Relaxed structures from a DFT study of these cases:
- bulk polar (Pca21) Hf0.5Zr0.5O2; ordered alloy, stress-free
- bulk fcc Pt; stress-free
- a shorted capacitor of polar (Pca21) Hf0.5Zr0.5O2 (111) between Pt(111) electrodes; 6 cation planes thick, ordered alloy, fcc Pt strained to fit the film, abrupt single-domain model

They can include metastable forms, forms that only their symmetry keeps from distorting, and reference structures, such as a clean host or a free molecule. Many lattices were held, and may come from another functional. Learned potentials proposed many of the starting structures, and made any amorphous part.

A periodic stack of film and electrode (4 Al, 10 Hf, 46 O, 35 Pt and 10 Zr atoms), relaxed in r2SCAN+rVV10 with its third lattice vector free:
105
Lattice="-3.4862 6.227 0 -7.2698 0 0 -3.6457 -3.668 29.5784" pbc="T T T"
Zr -5.456 2.903 0.023
Zr -7.653 5.937 0.004
Hf -1.962 2.962 0.173
O -3.698 1.721 0.537
O -9.321 5.042 0.937
O -7.278 2.758 0.991
O -0.9 0.118 1.697
O -4.882 3.433 1.982
O -7.112 5.939 2.118
O -2.15 2.926 2.308
O -5.757 0.885 2.781
Hf -3.812 1.74 2.792
Zr -7.557 1.821 2.899
Zr -8.954 4.981 3.016
Hf -5.442 5.069 3.096
O -7.208 3.83 3.53
O -2.019 0.916 3.818
O -3.509 4.825 3.895
O -4.369 2.242 4.666
O -8.359 5.56 4.977
O -7.105 1.839 5.087
O -5.628 5.047 5.225
O -9.24 3.015 5.7
Hf -7.29 3.863 5.751
Zr -1.681 0.885 5.944
Zr -3.778 3.94 5.861
Hf -5.441 0.965 6.046
O -7.225 -0.278 6.467
O -5.499 3.055 6.78
O -3.493 0.73 6.85
O -7.856 4.368 7.624
O -8.369 1.45 7.92
O -10.581 3.972 8.037
O -5.627 0.932 8.164
Hf -7.296 -0.23 8.718
O -5.453 5.138 8.655
Zr -3.774 -0.164 8.808
Zr -5.164 3.01 8.886
Hf -8.92 3.096 8.991
O -3.449 1.849 9.417
O -5.48 -1.041 9.754
O -6.971 2.818 9.761
O -7.85 0.247 10.606
O -4.571 3.594 10.864
O -3.278 -0.118 10.987
O -9.124 3.056 11.087
O -5.435 1.052 11.577
Hf -3.499 1.879 11.631
Zr -7.24 1.974 11.737
Zr -5.135 -1.095 11.865
Hf -8.934 -1.059 11.956
O -6.979 3.967 12.272
O -9.022 1.173 12.738
O -6.932 -1.292 12.794
O -4.14 2.439 13.533
O -4.507 -0.225 13.806
O -9.034 -1.457 14.008
O -6.862 1.672 13.954
Al -10.887 3.995 14.283
Al -8.581 1.788 14.396
Al -5.198 1.328 14.47
Al -3.178 -0.827 14.821
O -9.216 3.42 14.762
O -9.726 0.752 15.197
Pt -11.852 2.608 16.8
Pt -7.718 -0.981 16.936
Pt -5.146 -0.04 16.89
Pt -9.176 3.528 16.93
Pt -3.101 -1.857 17.029
Pt -7.127 1.718 16.997
Pt -9.757 0.854 17.198
Pt -9.03 -2.406 19.399
Pt -6.44 -1.521 19.38
Pt -3.832 -0.636 19.409
Pt -5.848 1.149 19.408
Pt -10.53 2.04 19.423
Pt -7.908 2.936 19.35
Pt -8.465 0.266 19.454
Pt -6.761 2.2 21.746
Pt -5.321 -2.245 21.776
Pt -9.958 -1.37 21.772
Pt -7.333 -0.484 21.822
Pt -4.725 0.415 21.782
Pt -9.359 1.294 21.806
Pt -11.398 3.069 21.797
Pt -8.883 -2.156 24.137
Pt -10.905 -0.37 24.136
Pt -5.656 1.392 24.127
Pt -7.708 3.189 24.098
Pt -8.27 0.504 24.18
Pt -10.314 2.291 24.154
Pt -6.257 -1.283 24.271
Pt -11.854 0.6 26.481
Pt -6.608 2.423 26.469
Pt -7.788 -2.956 26.591
Pt -5.179 -2.093 26.599
Pt -9.798 -1.169 26.559
Pt -7.211 -0.269 26.623
Pt -9.257 1.495 26.561
O -11.833 0.577 28.486
O -5.006 -2.329 28.668
O -7.264 0.22 28.798
O -9.546 -2.767 29.083
O -9.433 1.36 29.303
Hf -7.468 2.25 29.403

A periodic stack of film and electrode (4 Al, 10 Hf, 46 O, 35 Pt and 10 Zr atoms), relaxed in r2SCAN+rVV10 with its third lattice vector free:
105
Lattice="-3.4862 6.227 0 -7.2698 0 0 0.1336 3.3779 29.6103" pbc="T T T"
Al -1.201 0.391 0.069
Al -8.696 3.417 0.43
Al -5.478 3.468 0.424
O -8.752 5.188 0.665
O -7.072 2.981 0.927
O -0.752 0.386 1.762
O -4.722 3.724 2.017
O -2.002 3.212 2.158
O -6.888 6.391 2.268
O -5.596 1.198 2.727
Hf -3.635 2.1 2.843
Zr -7.387 2.126 2.89
Zr -8.733 5.363 2.873
Hf -5.266 5.418 3.115
O -7.079 4.15 3.483
O -1.785 1.307 3.881
O -3.277 5.099 3.875
O -4.162 2.522 4.692
O -8.198 5.868 4.96
O -6.888 2.177 5.085
O -5.439 5.371 5.218
Hf -7.12 4.199 5.727
O -1.779 3.325 5.758
Zr -3.57 4.274 5.838
Zr -1.486 1.216 5.962
Hf -5.249 1.272 6.051
O -3.252 6.274 6.478
O -5.288 3.382 6.772
O -3.3 1.025 6.863
O -7.651 4.671 7.635
O -0.886 1.778 7.945
O -3.113 4.286 8.04
O -5.435 1.258 8.18
O -5.256 5.463 8.641
Hf -3.316 6.303 8.707
Zr -7.067 6.372 8.809
Zr -4.971 3.34 8.877
Hf -1.453 3.415 8.994
O -3.244 2.163 9.426
O -6.772 3.174 9.824
O -8.795 5.498 9.751
O -3.892 6.805 10.594
O -4.341 3.941 10.831
O -6.593 6.374 10.984
O -1.632 3.381 11.136
O -5.256 1.342 11.608
Hf -3.315 2.199 11.616
Zr -7.082 2.253 11.744
Zr -8.439 5.436 11.85
Hf -4.915 5.512 11.98
O -6.675 4.269 12.407
O -5.056 7.619 12.718
O -2.966 5.36 12.796
O -3.998 2.856 13.401
O -7.704 6.09 13.773
O -6.66 2.254 13.905
O -5.085 5.531 14.154
O -1.424 3.586 14.44
Hf -6.8 4.328 14.581
Zr -3.291 4.319 14.767
Zr -4.611 7.554 14.799
Hf -8.433 7.656 14.765
O -2.786 6.404 15.305
O -6.515 7.983 15.476
O -5.124 3.428 15.555
Pt -7.35 5.038 17.251
Pt -0.664 2.4 17.431
Pt -9.392 6.791 17.423
Pt -4.75 5.963 17.516
Pt -6.756 7.712 17.52
Pt -5.344 3.304 17.6
Pt -2.681 4.187 17.558
Pt -7.849 6.632 19.751
Pt -3.749 3.072 19.922
Pt -1.131 3.971 19.909
Pt -5.815 4.862 19.883
Pt -3.193 5.743 19.921
Pt -5.199 7.53 19.896
Pt -9.859 8.413 19.859
Pt -6.819 3.767 22.228
Pt -8.847 5.582 22.199
Pt -6.255 6.442 22.186
Pt -3.638 7.355 22.236
Pt -8.259 8.229 22.22
Pt -2.178 2.894 22.28
Pt -4.186 4.682 22.252
Pt -5.254 3.605 24.524
Pt -7.265 5.374 24.535
Pt -9.286 7.158 24.526
Pt -4.637 6.238 24.634
Pt -6.66 8.053 24.614
Pt -4.085 8.919 24.634
Pt -2.605 4.511 24.65
Pt -6.849 4.072 26.828
Pt -4.231 3.151 26.991
Pt -7.312 6.753 26.979
Pt -2.141 4.995 27.139
Pt -2.596 7.62 27.056
Pt -5.212 8.473 27.066
Pt -4.675 5.835 27.165
O -6.812 3.861 28.861
Al -5.105 3.725 29.181
O -1.877 5.298 29.291
O -5.265 8.43 29.262
O -4.595 5.4 29.404
